When free-standing monolayer 1H-MoS2 at 2% biaxial tension with two S vacancies, one in each face and as close as possible, plus one adsorbed Li atom (relaxed adsorption geometry) is calculated with r²SCAN+rVV10 (remark: this method missed its lab check), the d⊥ from the sheet mid-plane is 2.52 Å.

We ran r²SCAN+rVV10 on one triplet O2 molecule in fluorinated silicate glass (SiOF) containing 7 at.% F (Si36F8O68 cell) (bottleneck aperture in one simulation box, ringed by 11 Si and 11 O atoms, centered 2.22 Å from the closest atom of the empty glass, 2.60 Å O-to-O closest contact) (remark: the glass is a bond-switching model; the search can miss sites where the gas takes an electron or reacts) and found that its hopping distance for the barrier crossing is 4.4 Å, its max. net displacement of a matrix atom in the diffusion jump is 0.6 Å, its Em of that single hop from its higher-energy site (coarser settings) is 0.01 eV and its single-hop migration barrier from the deeper site (coarser settings) is 0.59 eV.

When an O atom (bonded to 2 In and 1 Zn; 3.04 Å from the defect) at an O vacancy (charge 0; the missing O was bonded to 1 In, 1 Ga and 2 Zn; nearest metals Zn at 1.6 Å, Ga at 1.8 Å, Zn at 1.8 Å, In at 2.9 Å and Zn at 3.4 Å) in non-crystalline In–Ga–Zn oxide with [In]:[Ga]:[Zn] = 2:1:2 is calculated with r2SCAN (remark: such values missed their lab check; a learned potential made the glass), the ¹⁷O NMR quadrupolar coupling parameter C_Q is 4.13 MHz and the quadrupolar asymmetry parameter ηQ is 0.60.

We ran HSE06 on O vacancy decorated with 2 F atoms near the amorphous HfO2/amorphous InGa3Zn2O8 interface (6.3 Å from interface 1 on the amorphous InGa3Zn2O8 side) (remark: one site in one model; not checked against measurements) and found that its E_bind (>0 if bound) with respect to 2 separate F_i at 5.4 Å inside a-InGa3Zn2O8, EF at the a-InGa3Zn2O8 conduction-band minimum is 1.91 eV.

We ran r²SCAN+rVV10//rev-vdW-DF2 on the reaction 3 Al3Ti(s) + Al(CH3)3(g) → 3 TiC(s) + 10 Al(s) + 9/2 H2(g) (remark: this method missed its lab check, putting depositions too far uphill) and found that its reaction energy from total electronic energies is 0.46 eV, its ΔG at 200 °C with each gas at 1 bar is -2.05 eV, its ΔG at 300 °C with each gas at 1 bar is -2.40 eV and its ΔG at 400 °C with each gas at 1 bar is -2.76 eV.

When the gas-phase negative-ion formation process OsCl + e⁻ → Cl⁻ + Os is calculated with r²SCAN-D4//ωB97X-D3(BJ) (remark: not checked against measurements; includes a large, rough spin-orbit shift), the 0 K thermochemical limit for the reaction is 0.39 eV.

When the (10-10) IDB* in cadmium sulfide (space group P6_3mc, hexagonal) (in-plane biaxial strain of +2% (positive = tensile), periodic array with 28 Å spacing) is calculated with HSE06 on r²SCAN geometries (remark: not checked against measurements), the calculated band gap of the perfect crystal is 2.032 eV.

We ran optB88-vdW//rev-vdW-DF2 on the reaction Al(CH3CH(CH2)CH3)2(Cp)* → Al(CH3CH(CH2)CH3)2* + (Cp)* on Al-terminated γ-TiAl(110) (remark: the same calculation in rev-vdW-DF2 missed its lab check; no saddle was found on the path) and found that its barrier along the proposed path, relative to the adsorbed reactant is 0.00 eV and its peak energy of the proposed reaction pathway with respect to the gaseous reactant is -0.97 eV.

We ran transition-state theory on ωB97M-V//PBE0-D3(BJ) on the gas-phase reaction ZrCl3(NEt2) → ZrHCl3 + EtN=CHMe (remark: not checked against measurements; the saddle lies below the separated products) and found that its log10 k∞ (s⁻¹) at 200 °C is -5.7, its log10 k∞ (s⁻¹) at 300 °C is -2.4 and its log10 k∞ (s⁻¹) at 400 °C is 0.0.

We ran r²SCAN+rVV10 on a top Zr atom (originally bonded to 6 F) carrying 1 CH3 (the surface has 1 F fewer) on β-ZrF4(-111) surface (periodic surface cell, 1.80 nm² in area) and found that its Bader charge of the Zr atom is 2.73 e, its Q_Bader(ligands, total) is -0.46 e, its displacement of the Zr atom away from the surface is -0.04 Å, its d_min(Zr–surface) is 1.98 Å and its number of bonds still linking the Zr atom to the surface is 5.

When CHCCO adsorbed on the Cu (111) facet is calculated with r²SCAN+rVV10//rev-vdW-DF2 (remark: the same calculation in rev-vdW-DF2 missed its lab check), the E_form (ref. CH4(g), H2O(g), H2(g)) is 6.03 eV.

We ran optB88-vdW//rev-vdW-DF2 on the Al(CH2CHCH2)(C2H5)2* fragmentation step giving Al(C2H5)2* + CH2CHCH2* on a CoAl(110) slab with an Al/Co mixed termination (remark: this method puts whole depositions too far uphill; a bond is so stretched that an adsorbate may be little more than its pieces) and found that its reaction energy for separately adsorbed reactants and products is -0.06 eV.

We ran PBE0-D3(BJ) on the gas-phase reaction InMe(OMe)2 → InMe(OMe) + OMe (remark: not checked against measurements) and found that its bond dissociation enthalpy (BDE) at 298 K is 279.0 kJ mol⁻¹ and its entropy of reaction at 298 K and 1 bar is 167 J/(mol K).

When S on Si's site next to interstitial N in diamond cubic Si (space group Fd-3m) (net spin 0 μB at charge +1 and 1 μB at charge 0) is calculated with HSE06 (remark: depends on the cell's size), the configuration coordinate displacement ΔQ for the +1/0 transition is 0.54 amu^½ Å and the maximum atomic displacement between charge states +1 and 0 is 0.04 Å.

We ran ωB97M-V/C-PCM//B3LYP-D4 on Si–Si bond oxidation in SiH2(SiH3)-SiH3 (Si cluster model) by aqueous ClO⁻ (with 3 extra water molecules treated explicitly, 1 mol L⁻¹ etchant, oxidation via a multistep mechanism) (remark: this method missed its lab check; the change with temperature is unreliable) and found that its log10 of the pseudo-first-order Eyring rate constant per bond in s⁻¹ at 80 °C and 1 mol/L etchant is 2.7.

We ran DD-RSH-CAM on the Zr_Si defect in α-quartz silica (space group P3_221, trigonal) (remark: a further charge may be stable; the carriers may be the host's own; a charge may not be stable) and found that its highest thermodynamically stable charge state is 2 e.

We ran r²SCAN+rVV10 on CHF3 adsorbed on Si0.5Ge0.5(100)-(2×1), with one Cl on each dimer atom (coverage 0.82 per nm², intact) (remark: one random arrangement of the alloy) and found that its shortest adsorbate-surface H(ads)···Cl(surf) contact (non-bonded) is 2.95 Å, its largest change in C-F bond length on adsorption is 0.002 Å and its largest change in C-H bond length on adsorption is 0.000 Å.

When a N_C-V_Si pair in 4H-silicon carbide (4H polytype, charge -3, on the Si site with 4 C at 1.88 to 1.89 Å and the C site with 4 Si at 1.88 to 1.90 Å, atom: Si with 1 N at 1.76 Å and 3 C at 1.88 to 1.90 Å, 1.8 Å from the defect) is calculated with HSE06 ΔSCF on r²SCAN geometries (remark: such values missed their lab check; the frozen core may make Si's shifts 10 to 20% too large), the Si 2p XPS chemical shift vs. the equivalent site in the defect-free crystal is -0.67 eV and the Si 2p core-level shift with respect to the site-averaged pristine bulk value is -0.65 eV.

When the cyclo[CCCH2CH2CHCHCH2CH] surface species on rhodium (211) is calculated with rev-vdW-DF2, the Bader charge on the adsorbate (net) is -0.35 e, the ΔΦ upon adsorption (1 adsorbate per 1.07 nm²) is -0.91 eV and the highest harmonic wavenumber of the adsorbate is 3044 cm^-1.

When gas-phase fragmentation of the SiH(NH2)⁻ anion to Si(NH2)⁻ and atomic hydrogen is calculated with ωB97M-V//ωB97X-D3(BJ) (remark: not checked against measurements; a ground state's spin is unsure; more diffuse functions might bind the anion more; the ion is at best metastable), the D(0 K) is 3.16 eV.

When tantalum dihydride (space group Fm-3m, cubic) is calculated with RPBE//rev-vdW-DF2 (remark: not checked against measurements), the ΔfG at T = 200 °C, harmonic, referenced to Ta(s) + H2(g) at p(H2) = 1 bar is 0.246 eV/atom, the ΔfG at T = 300 °C, harmonic, referenced to Ta(s) + H2(g) at p(H2) = 1 bar is 0.293 eV/atom and the ΔfG at T = 400 °C, harmonic, referenced to Ta(s) + H2(g) at p(H2) = 1 bar is 0.341 eV/atom.

We ran PBE0-D3(BJ)//ωB97X-D3(BJ) on gaseous Mo(SiH3O)(OH)Br2 (remark: the singlet is spin-contaminated, so the true gap may be twice this) and found that its S–T gap (E_singlet − E_triplet) is 34.3 kJ mol⁻¹.

When the gas-phase reaction MgCp2(PMe3) → MgCp2 + PMe3 is calculated with PBE0-D3(BJ) (remark: not checked against measurements), the bond dissociation enthalpy (BDE) at 298 K is 35.9 kJ mol⁻¹ and the entropy of reaction at 298 K and 1 bar is 145 J/(mol K).

We ran RPBE ΔSCF on r²SCAN+rVV10 geometries on a C atom (bonded to 3 H and N; the lower in binding energy of 2 such) of gaseous N,N'-dimethylacetamidine (HMe-amd) (free molecule) and found that its C 1s XPS binding energy on the vacuum scale with single-line experimental calibration is 290.78 eV and its C 1s XPS peak shift in binding energy, referenced to C with 4 bonded H neighbours in CH4 vapour is -0.06 eV.